Cr4C3N (P-6m2) by r2SCAN → cohesive energy 5.30 eV per atom, N(EF) 0.279 per eV per atom